crystal & symmetry & method & heat of formation [eV atom⁻¹] \\
\hline
rhombohedral Ni$_2$Y$_2$Ca & R-3m, No. 166 & DFT-r2SCAN & -0.23 \\
YAgTe2 & R3m & DFT-HSE06 & -1.13 \\
tetragonal AlGaZnGeN$_4$ & I-4, No. 82 & DFT-HSE06 & -0.64 \\
hexagonal delafossite ScCuO$_2$ & - & DFT-r2SCAN & -2.59 \\
calcium ferrite-type Sc$_2$SrO$_4$ & - & SCAN & -3.68 \\
orthorhombic TiGeO$_4$ & Pmmm, No. 47 & DFT-r2SCAN & -2.55 \\
tetragonal Zn$_2$AuAg & P4/mmm, No. 123 & DFT-r2SCAN & -0.14 \\
cubic MnW$_3$ & Fm-3m, No. 225 & DFT-r2SCAN & 0.17 \\
CdIn2GeN4 & I-42m & r2SCAN+rVV10 & -0.15 \\
hexagonal CuSbTeSe & P6$_3$mc, No. 186 & DFT-HSE06 & -0.18 \\
rhombohedral PtFe$_3$BaSb$_{12}$ & R-3, No. 148 & DFT-r2SCAN & -0.24 \\
hexagonal ZnLiGe & P-6m2, No. 187 & DFT-r2SCAN & -0.28 \\